Computed values

Formula	Symmetry	Case	Functional	Net magnetic moment [μB/atom]
IrCo2	C2/c	-2.25% biaxial strain in the (001) plane	GGA-PBEsol	1.0
Zr2VSe6	-	two-dimensional (2D) nanosheet	BLYP	0.1